Calculated properties

| crystal | symmetry | system | functional | result |
|---|---|---|---|---|
| monoclinic ZrPt₃Si₄ | Pm, no. 6 | - | optB86b-vdW | density of states within about 0.4 eV of the Fermi level 0.468 states/eV per atom |
| trigonal NbSnS₄ | P3̄m1, no. 164 | - | LDA | density of states within about 0.4 eV of the Fermi level 0.311 states/eV per atom |
| tetragonal Pt₂Si | - | - | PBE | density of states within about 0.4 eV of the Fermi level 0.268 states/eV per atom |
| monoclinic TaSi₃C₂Ge₂ | Cm, no. 8 | substitutional Sb on the Si site (site 1 of 3), 1 in every 9 substituted | PBEsol | density of states within about 0.4 eV of the Fermi level 0.209 states/eV per atom |
| orthorhombic Au₄PbSiP₂Sb₂ | Amm2, no. 38 | - | PBE | density of states within about 0.4 eV of the Fermi level 0.374 states/eV per atom |
| trigonal Al₅BN₄P₂ | P3m1, no. 156 | - | LDA | density of states within about 0.4 eV of the Fermi level 0.117 states/eV per atom |
| Sn2CGe | R3m | P substituting for Ge, 14.3% P | PBE | density of states within about 0.4 eV of the Fermi level 0.205 states/eV per atom |
| orthorhombic Hf₂Mo₂CN | Cmmm, no. 65 | substitutional P on the N site, 1 in every 4 substituted | LDA | density of states within about 0.4 eV of the Fermi level 0.624 states/eV per atom |
| trigonal Ta₂VC₃ | P3̄m1, no. 164 | neutral Ta antisite on the vanadium site, 24 atoms per supercell | PBE | density of states within about 0.4 eV of the Fermi level 0.389 states/eV per atom |
| monoclinic HfZr₅N₆ | P2/m, no. 10 | neutral N vacancy defect (site 2 of 4), 24 atoms per supercell | r2SCAN | density of states within about 0.4 eV of the Fermi level 0.323 states/eV per atom |
| cubic CuNiCo₄S₈ | F4̄3m, no. 216 | - | LDA | density of states within about 0.4 eV of the Fermi level 0.496 states/eV per atom; energy of mixing from CuCo2S4 and NiCo2S4 in the Fd-3m structure 4.455 meV/atom |
| hexagonal TiReSi | P6̄2m, no. 189 | - | AM05 | density of states within about 0.4 eV of the Fermi level 0.279 states/eV per atom |